Simulation summary

When BaSr2Ca4 intermetallic in P3m1 is calculated with r²SCAN, the density of states within about 0.4 eV of the Fermi level is 1.286 states/eV per atom.
We ran DFT-LDA on the (100) surface of NaCuF3 in Pnma (8.3 Å film) and found that its largest spin moment on one atom is 0.000 μB.
When Fe3Ga2 in R-3m is calculated with MACE-MPA-0 (machine-learned potential), the formation energy is -0.12 eV/atom.
We ran GGA-PBEsol on the (110) face of Ta8Ni intermetallic in I4/mmm (slab thickness = 6.7 Å) and found that its density of states within about 0.2 eV of the Fermi level is 1.212 states/eV per atom.
We ran DFT-LDA on a slab cut parallel to the (100) plane of YScGa intermetallic (around 8 Å in thickness, indices relative to the ordered structure's axes) and found that its work function is 4.07 eV.
We ran PBEsol+DMFT on the (110) surface of NbMoPt4 in Pmmm (4.5 Å film) and found that its largest lasting moment of a d shell in the paramagnet is 0.154 μB, its largest instantaneous moment of a d shell is 1.820 μB and its mass enhancement of the quasiparticles is 1.079.
We ran MACE-MPA-0 (machine-learned potential) on the barium palladium oxide BaPd3O4 in Pm-3n and found that its formation energy is -1.11 eV/atom.
We ran BEEF-vdW on a neutral Pd vacancy defect (VPd) (site 2 of 4) in Nb2Pd9Zn intermetallic in P4/mmm (24-atom simulation cell) (remark: doubtful: the average over energy may be far from the value at the Fermi level itself, and can even change the other way) and found that its density of states within about 0.4 eV of the Fermi level is 0.553 states/eV per atom.
When the (100) face of MgLaPd2Zn intermetallic in I-4m2 (slab thickness = 6.0 Å) is calculated with HSE (remark: doubtful), the work function is 3.64 eV.
We ran optB88-vdW on a slab cut parallel to the (001) plane of lanthanum nickel silicide La2Ni3Si2 (~12 Å thick, indexed on the ordered crystal's axes, outermost Ni replaced by Cu) and found that its work function is 3.91 eV.
We ran r²SCAN on the (010) face of V4Rh intermetallic in C2/m (slab thickness = 6.2 Å) and found that its density of states within about 0.2 eV of the Fermi level is 1.110 states/eV per atom.
When a Sb-on-Te substitution (SbTe) (4-fold site) in gold indium telluride AuInTe2 in P21 (1 out of 16) is calculated with vdW-DF3-opt2, the computed gap between filled and empty levels is 0.000 eV.
We ran PET-OMat-S (machine-learned potential) on a neutral Nb interstitial in Ta4Nb2C3 in P31m (27-atom cell, from the pure elements) and found that its formation energy is 7.34 eV.
We ran DFT-LDA on ordered Ge0.75Si0.25 in P21/m (remark: doubtful: it includes the strain energy of another functional's geometry) and found that its formation energy is 0.02 eV/atom.
We ran r2SCAN+rVV10 on a neutral Mn-on-S antisite (MnS) in MnBaS2O8 in P321 (36-atom simulation cell) and found that its net spin moment of the cell is 16 μB and its largest spin moment on one atom is 4.076 μB.
We ran PBEsol+D3(BJ) on the (11-20) face of cesium lead bismuth chloride CsPbBiCl6 in P312 (slab thickness = 11.0 Å) and found that its ionization energy is 6.86 eV.
When a neutral Al vacancy defect (VAl) (site 5 of 5) in Al5Ga3N7As in Cm (pure-element reservoirs, 32-atom supercell) is calculated with HSE (remark: doubtful: it includes the strain energy of another functional's geometry), the formation energy is 8.06 eV.
We ran optB86b-vdW on Sb4TeSe3Br4 in P3m1 and found that its hole mass (harmonic mean over directions) is 0.645 m_e and its energy of mixing from SbTeBr and SbSeBr in the P3m1 structure is 2.776 meV/atom.
We ran r²SCAN on a neutral Sc vacancy defect (VSc) (site 1 of 3) in scandium sulfide Sc5S7 in C2/m (supercell of 36 atoms, under scandium-rich conditions) and found that its formation energy is 4.08 eV.
When a Si-on-Al substitution (SiAl) in aluminate sodalite Al6Cd4O12Te (1 out of 12) is calculated with N12-SX, the computed widest gap near the Fermi level is 3.473 eV and the largest spin moment on one atom is 0.039 μB.
When AlSb (aluminum antimonide) is calculated with r²SCAN, the static dielectric constant is 11.5. In experiments on it, the static permittivity is 11.2.
When the hafnium cobalt silicide Hf2Co3Si4 in P21/c is calculated with MACE-MPA-0 (machine-learned potential), the bulk modulus is 186 GPa.
When a neutral Y vacancy defect (VY) in CuAuPdY3Mg3 in P3 (27-atom simulation cell) is calculated with HISS (remark: doubtful: the average over energy may be far from the value at the Fermi level itself, and can even change the other way), the density of states within about 0.4 eV of the Fermi level is 0.604 states/eV per atom.
We ran GGA-PBEsol on a neutral O interstitial in MgLa2Pd2 in P4/mbm (30-atom cell, from the pure elements) and found that its formation energy is -4.88 eV.
We ran r²SCAN on Rh4LiSn7 intermetallic in P1 (middle dopant–dopant configuration) and found that its density of states within about 0.4 eV of the Fermi level is 0.422 states/eV per atom.
When a Cu-on-Zn substitution (CuZn) in AlZnPt2Co2Hf2 in P-4m2 (1 out of 4) is calculated with r²SCAN (remark: doubtful), the net spin moment of the cell is 11 μB.
We ran optB88-vdW on a neutral Y interstitial (Y_i) in Y4Sb3S in Cmmm (pure-element reservoirs, 32-atom supercell) (remark: doubtful: it includes the strain energy of another functional's geometry) and found that its formation energy is 3.16 eV.
When ordered In0.5Ga1.5Se2Te in Cm is calculated with r²SCAN, the lattice constant a is 13.26 Å, the lattice constant b is 4.056 Å and the lattice constant c is 11.88 Å.
We ran GGA-PBEsol on a neutral Si vacancy defect (Va_Si) (next to 8 Si, 2 Ti, 1 V and 1 Zr) in zirconium titanium vanadium silicide ZrTi2VSi8 in Amm2 (36-atom simulation cell) and found that its density of states within about 0.4 eV of the Fermi level is 0.339 states/eV per atom.
We ran GGA-PBEsol on the (110) face of AuAg4Sn intermetallic in Amm2 (slab thickness = 7.7 Å) (remark: doubtful: the cells may differ in a second way, such as a distortion that only some of them made, so their differences needn't come from the stated change) and found that its work function is 4.58 eV.
When PbCaSrBaSe4 in P2/m is calculated with HSE, the computed band gap is 2.81 eV.
We ran r²SCAN on a neutral O interstitial (O_i) in copper zinc oxide Cu5ZnO8 in F-43m (28-atom simulation cell) and found that its density of states within about 0.4 eV of the Fermi level is 0.373 states/eV per atom, its spin polarisation near the Fermi level is 18.97 %, its net spin moment of the cell is 14.22 μB and its largest spin moment on one atom is 0.966 μB.